Calculated properties

When ordered HgSe₀.₅Te₀.₅ [P3m1] ([112̄0] axis strained uniaxially by +1%) is calculated with Stillinger-Weber (force field), the min. optical phonon freq. at Γ (imag. as negative) is 41.03 cm-1.

When O6 Ti1 Zr2 [I4/mmm] is calculated with PBEsol, the average volume per atom is 10.3 Å³/atom.